Crystal; Symmetry; System; Method; Remark; Result
amorphous phase of In-Ga-Zn-O with 3:1:1 cation stoichiometry; -; "O atom (bonded to 2 In and 2 Zn; to 3 In and 1 Zn without the defect; 3.79 Å from the defect) at an O vacancy (charge +2; the missing O was bonded to 3 In; nearest metals In at 2.4 Å, In at 2.5 Å, In at 3.0 Å, Zn at 3.1 Å and In at 3.2 Å)"; HSE06 on r²SCAN geometries; "such values missed their lab check; a learned potential made the glass"; quadrupole coupling C_Q of ¹⁷O 2.03 MHz
the reaction Si3H8* + I* → SiH3SiH2SiH2* + HI* on Si-terminated NbSi2(10-12) precovered with 5.2 I per nm²; -; 1.53 nm² cell; r²SCAN+rVV10//rev-vdW-DF2; "not checked against measurements; an adsorbed state may be short-lived; the layer rearranges into a higher form than its reference, and a lower one may exist"; reaction energy (each species adsorbed separately) 0.54 eV
amorphous In-Ga oxide (In:Ga = 2:1); -; "O atom (bonded to 4 In; 3.49 Å from the defect) at an O vacancy holding two H (charge 0; as two H on metals; the missing O was bonded to 2 In and 1 Ga; nearest metals Ga at 1.9 Å, In at 2.0 Å, In at 2.1 Å, In at 3.4 Å and In at 3.8 Å)"; HSE06 on r²SCAN geometries; "such values missed their lab check; a learned potential made the glass; the structure isn't a minimum in HSE06; includes a lasting rearrangement of the glass"; quadrupole coupling C_Q of ¹⁷O 2.34 MHz
gas-phase proton-transfer reaction AlCl2F + HCl → AlCl3 + HF; -; -; transition-state theory with Eckart tunneling on ωB97M-V//ωB97X-D3(BJ); "this method missed its lab check on rates; overstated, as the saddle lies below the reactants"; "log10 of the reaction probability per collision (100 °C, high-pressure limit) -4.0; log10 of the reaction probability per collision (200 °C, high-pressure limit) -3.4; log10 of the reaction probability per collision (300 °C, high-pressure limit) -3.1; log10 of the reaction probability per collision (400 °C, high-pressure limit) -3.1"
H diffusion along the coincidence interface of Cu(111) with two sheets of graphene; -; lattice-matched at 12:13 surface cells with a 16.1° twist, mismatch strain of -1.5% and -1.5% taken up by graphene; r²SCAN+rVV10; "the same calculation in r2SCAN missed its lab check; an idealized interface"; "migration barrier of the interstitial H (along [-101]) 0.19 eV; migration barrier of the interstitial H (along [1-21]) 0.19 eV"
aluminum arsenide (AlAs); #216; In on Al's site at the Al core of the 90° Shockley partial, Burgers vector 1/6⟨112⟩, line along ⟨110⟩, glide plane (111), core structure: glide set, with the double-period reconstruction, one defect per 16.1 Å of line; r2SCAN; this method missed its lab check in Si; binding energy to the dislocation (positive if they attract, charge 0) 0.35 eV
ditantalum nitride (Ta2N); #164; free-standing 1.02 nm diameter [0001] nanowire, 30-atom Ta20N10 repeat unit; r2SCAN; "magnetic here, unlike the bulk, perhaps spuriously; functionals differ widely on its moments"; "largest atomic magnetic moment 0.22 μB; lowest atomic magnetic moment (negative if opposed to the largest) -0.17 μB; net sum of the atomic magnetic moments (per 30-atom cell) 1.18 μB"
diniobium nitride (Nb2N); #162; vacancy-mediated Au diffusion, replacing niobium, with a niobium-site vacancy as its partner; optB86b-vdW on r²SCAN geometries; the same calculation in r2SCAN missed its lab check; activation energy of diffusion at a fixed vacancy concentration 2.84 eV
rhombohedral YOF; R-3m; Bi on Y's site; r²SCAN with HSE06 band edges; "spin-orbit coupling matters here, and is left out; the carriers may be the host's own; a charge may not be stable; the host's gap may be too narrow"; "transition level above valence band (+2/+1) 0.98 eV; transition level below conduction band (+2/+1) 5.66 eV"
nickel disilicide (NiSi2); #225; vacancy-mediated Fe diffusion, replacing nickel, with a nickel-site vacancy as its partner; optB86b-vdW on r²SCAN geometries; "not checked against measurements; activation energies built on it missed their lab check"; "migration barrier (in all three dimensions) 4.16 eV; top of the highest hop in which the guest moves (above the lowest guest-vacancy pair) 4.16 eV"
bare Ru(0001); -; one impact of a neutral 25 eV Ar atom, incident along the normal, on a line that passes 0.77 Å from Ru at the top and 1.30 Å from Ru 2.0 Å below the top, slab at 0 K, depths below the host's highest atom, negative above it; r²SCAN molecular dynamics; one trajectory, not a mean; "distance from the projectile to its nearest atom (at 37.7 fs) 2.02 Å; distance from the projectile to its nearest atom (at 48.3 fs) 2.04 Å; distance from the projectile to its nearest atom (at 67 fs) 2.95 Å; distance from the projectile to its nearest atom (at 75.8 fs) 3.29 Å; distance from the projectile to its nearest atom (at 84.5 fs) 3.62 Å; distance from the projectile to its nearest atom (at 102 fs) 4.49 Å"
gaseous GaMe(OiPr); -; name: isopropoxo(methyl)gallium; G0W0@ωB97X-D3(BJ)//ωB97X-D3(BJ); not checked against measurements; "binding energy of occupied level 13 (counted from the highest, with levels of like energy grouped) 15.5 eV; binding energy of occupied level 14 (counted from the highest, with levels of like energy grouped) 15.9 eV; binding energy of occupied level 15 (counted from the highest, with levels of like energy grouped) 19.1 eV; binding energy of occupied level 16 (counted from the highest, with levels of like energy grouped) 22.0 eV; binding energy of occupied level 17 (counted from the highest, with levels of like energy grouped) 22.4 eV; binding energy of occupied level 18 (counted from the highest, with levels of like energy grouped) 24.2 eV"
a free-standing (010) film of 6 cation layers cut from polar orthorhombic (Pca21) Hf0.5Zr0.5O2; -; polar axis c, Hf and Zr in alternate planes, 2×1 cell, bare, doped with 2 Gd for Hf and 1 O vacancy per 53 Å² cell, dopants in the middle layers; r²SCAN+rVV10; "not checked against measurements; the doped film is only metastable; includes a rearrangement of a face"; "solution energy (taking up bixbyite Gd2O3 and giving off monoclinic HfO2) -0.174 eV per Gd; magnitude of the change on doping in the vacuum-level step 0.10 eV"
alpha-aluminium oxide; #167; Tc on the Al site, charge +1, spin 3/2, about C3 symmetry, nucleus: Al with 6 O at 1.82 to 2.05 Å, 2.72 Å from the atom with the most spin; PBEsol on HSE06 geometries; the isotropic part lacks core polarization; "isotropic ²⁷Al hyperfine coupling a 1.74 MHz; axial ²⁷Al hyperfine coupling b (A∥ = a + 2b) 0.76 MHz"
diamond cubic Si; Fd-3m; Sn on Si's site next to interstitial Cu, net spin 0 μB at charge +1 and 1 μB at charge 0; HISS; "depends on the cell's size; such values missed their lab check"; "vertical emission energy if radiative (electron capture at charge +1) 0.06 eV; vertical photoionization energy (electron release from charge 0) 0.08 eV; vertical emission energy if radiative (hole capture at charge 0) 1.34 eV; vertical photoionization energy (hole release from charge +1) 1.36 eV"
interstitial Si near the interface of HfO2/SiO2 on Si(001); -; 2.6 Å into the amorphous SiO2 from interface 1, the upper (001) face of Si against SiO2, bonded to 2 O at charge +2, bonded to 1 O + 2 Si at charge -2; HSE06; "one site in one model; one charge is only metastable; includes a wider rearrangement of the stack; the defect moves or rebonds away from this site; not converged with the cell's size; this method missed its lab check; includes rebonding"; "vertical level above valence band of Si (charge -2 to -1) 0.17 eV; relaxation energy after the vertical transition (charge -2 to -1) 1.12 eV; mass-weighted displacement ΔQ between the charge states (-1/-2) 19.2 amu^½ Å"
wurtzite aluminum nitride; -; As on the Al site, μ_tot(q = 0) = 0 μB, μ_tot(q = -1) = 1 μB; HSE06; "one charge is never the lowest (negative U); the carrier changes its orbital on the way; from an extrapolated curve; such barriers missed their lab check, and real ones can be far lower"; classical capture barrier from the configuration-coordinate curves (electron capture at charge 0) 0.07 eV
2H-molybdenum(IV) sulfide; -; complex formed by Nb on the Mo site and a H interstitial, 2H polytype, experimental lattice constants, charge state 0; r2SCAN; such values missed their lab check, which had only other elements; "initial-state S 2p binding-energy shift from the perfect crystal (one atom 3.9 Å from the defect's centre, the higher in value of 2 sorts there) 0.03 eV; initial-state S 2p binding-energy shift from the perfect crystal (mean over 2 atoms 4.0 Å from the defect's centre) 0.11 eV; initial-state Mo 3d binding-energy shift from the perfect crystal (mean over 2 atoms 4.3 Å from the defect's centre) -0.16 eV"
amorphous phase of In-Ga-Zn-O with 1:1:4 cation stoichiometry; -; nearest metal to an H on metal at an O vacancy holding one H (charge +1); r²SCAN ΔSCF; "not checked against measurements; a learned potential made the glass; without the cell's charged background, about 0.2 eV higher per unit of positive charge; some sites include a lasting rearrangement of the glass"; "core-level Ga 2p binding-energy shift (relative to its element's mean in the defect-free film, mean over 8 sites where that is Ga) 0.35 eV; core-level Ga 2p binding-energy shift (relative to its element's mean in the defect-free film, lowest of 8 sites where that is Ga) 0.09 eV; core-level Ga 2p binding-energy shift (relative to its element's mean in the defect-free film, highest of 8 sites where that is Ga) 0.61 eV; core-level Zn 2p binding-energy shift (relative to its element's mean in the defect-free film, mean over 9 sites where that is Zn) 0.46 eV; core-level Zn 2p binding-energy shift (relative to its element's mean in the defect-free film, lowest of 9 sites where that is Zn) 0.14 eV; core-level Zn 2p binding-energy shift (relative to its element's mean in the defect-free film, highest of 9 sites where that is Zn) 0.97 eV"
amorphous InGaO_x (In/Ga = 1/2); -; "Ga atom (bonded to 4 O; to 5 O without the defect; 2.44 Å from the defect) at an O vacancy holding one H (charge -1; as H on metal; the missing O was bonded to 1 In and 2 Ga; nearest metals Ga at 1.8 Å, In at 2.1 Å, Ga at 2.4 Å, In at 3.0 Å and Ga at 3.6 Å)"; LAK on r²SCAN geometries; "such values missed their lab check; a learned potential made the glass; it may ionize in a larger cell; metals trap two of the electrons, and in HSE06 such forms are almost never as stable as charge +1"; quadrupole coupling C_Q of ⁷¹Ga 21.1 MHz
3C-SiC (F-43m) with Cd on 1.56% of the Si sites (7.6×10²⁰ cm⁻³); -; periodic array of neutral dopants, at the undoped r2SCAN lattice, no spin-orbit coupling; LAK on r²SCAN geometries; not checked against measurements; "shift of the conduction band edge on doping (aligned at the host's cores) 0.077 eV; spectral weight kept by the conduction band edge 96 %; share of the conduction band edge on Cd 1.6 %; spin splitting of the conduction band edge (minority minus majority) 0.004 eV"
H2* → 2 H* on silicon-terminated tetragonal WSi2(112) precovered with 9.6 chlorine atoms per square nanometre; -; supercell area of 1.24 nm²; RPBE//rev-vdW-DF2; "not checked against measurements; a stray imaginary mode, so a lower structure may lie near; the surface itself rearranges; the layer rearranges into a lower form than its reference; the search may have missed a lower arrangement of the layer; may include a further rebuilding of the surface"; reaction energy (each species adsorbed separately) 0.07 eV
rutile cell of 16 TiO2 formula units in which 2 La and 1 W occupy Ti sites; -; lowest in energy of the arrangements tried, relaxed to σ_ij = 0, P1 space group, indexed on the ideal rutile cell with a ≤ b; PBEsol; "not checked against measurements; the rutile cell is partly reconstructed; the rutile cell can't hold a distortion that may lower it"; "lattice constant a 4.761 Å; lattice constant b 4.763 Å; lattice constant c 3.105 Å; volume per formula unit 34.95 Å³; largest deviation of a cell angle from 90° 5.2 degrees"
niobium mononitride (NbN); #187; vacancy-mediated Ca diffusion, replacing niobium, with a niobium-site vacancy as its partner; PBEsol on r²SCAN geometries; "not checked against measurements; a structure wasn't relaxed in its final electronic state"; solute-vacancy binding energy (positive if they attract) 0.69 eV
perovskite CaTiO3 with 1 In for Ti and 1 Nb for Ti in 8 formula units; -; lowest arrangement found, stress-free, space group P1, pseudocubic axes a ≤ b ≤ c; r²SCAN+rVV10; "this method missed its lab check; the cell is polar, so this may be a frozen ferroelectric's response"; "soft-mode frequency along a 69 cm-1; soft-mode frequency along b 73 cm-1; soft-mode frequency along c 69 cm-1; soft-mode share of the ionic permittivity along a 0.36; soft-mode share of the ionic permittivity along b 0.45; soft-mode share of the ionic permittivity along c 0.11"
amorphous Ga-Zn oxide (Ga:Zn = 1:2); -; "Zn atom (bonded to 3 O and 1 H; to 4 O without the defect; 1.68 Å from the defect) at interstitial H (charge -1; as H on metal; nearest metals Zn at 1.6 Å, Zn at 1.7 Å, Zn at 2.9 Å, Zn at 3.1 Å and Ga at 3.2 Å)"; r2SCAN; "such values missed their lab check; a learned potential made the glass; usually not the lowest form at this charge"; "quadrupole coupling C_Q of ⁶⁷Zn -14.7 MHz; field-gradient asymmetry η 0.15"
Cl/Mg(0001) (single adatom); -; -; RPBE; not checked against measurements; adsorption energy from the free atom (negative if bound) -3.798 eV
interstitial O near the interface of amorphous Al2O3 on amorphous InGa3Zn2O8; -; 4.4 Å into the amorphous InGa3Zn2O8 from interface 1, bonded to 1 In + 2 O at charge +2, bonded to 1 Ga + 1 In + 1 Zn at charge -2; r2SCAN; "one site in one model; shallow levels aren't counted; the defect moves or rebonds away from this site; its depth differs with its charge"; "stable charge with the Fermi level at the VBM of amorphous InGa3Zn2O8 2 e; stable charge with the Fermi level at the CBM of amorphous InGa3Zn2O8 -2 e"
bare InAs(110); -; "N atom (in C6H14N; bonded to 2 C, and to In of the surface) of the adsorbed product of the step SiH3(NiPr2) → SiH3* + NiPr2*, coverage 0.64 per nm²"; HSE06 ΔSCF on r²SCAN+rVV10 geometries; "not checked against measurements; the product may have lower forms"; core-level N 1s binding-energy shift (relative to N bonded to 2 C and Si in gaseous SiH3(NiPr2)) -2.45 eV
hydroxyl-covered monoclinic HfO2(001) with a bridging OH density of 7.6 × 10¹⁴ cm⁻²; -; "C atom (bonded to 3 H and C; 2.5 Å above the adsorbate-free surface's top heavy atom) of intact adsorbed acetylacetone (enol), adsorbate coverage of 0.95 per nm²"; PBEsol ΔSCF on r²SCAN+rVV10 geometries; "its lab check passed, but had no case like this; at best metastable, as a reacted form is lower"; core-level C 1s binding energy (from the vacuum level of the adsorbate-free surface, calibrated to one measured line) 290.04 eV
single Mo adatom on the mixed Mo–Si-terminated C11b MoSi2(103) surface; -; ideal, unreconstructed surface; PBEsol; "the same calculation in r2SCAN missed its lab check on pure metals' adatoms; its lowest form is Mo on Si's site plus Si adatom; this ideal face wouldn't be stable in equilibrium; may not be converged with the cell's size"; activation energy of diffusion, formation plus migration (along [010], stoichiometric crystal at 300 °C) 2.77 eV
a rearranged form of hydroxylated tetragonal SrTiO3(001), SrO-ended, with OH that bridge two Sr and lattice OH, after adsorbing 1.7 HF per nm²; -; 1.21 nm² cell; r²SCAN+rVV10; -; "mean Bader charge before the modification (surface O bonded to 1 H of the added atoms) -1.31 e; mean Bader charge after the modification (surface O bonded to 1 H of the added atoms) -1.33 e; mean length of the intact back bonds to Sr, Ti before the modification (surface O bonded to 1 H of the added atoms) 2.405 Å; mean length of the intact back bonds to Sr, Ti after the modification (surface O bonded to 1 H of the added atoms) 2.563 Å"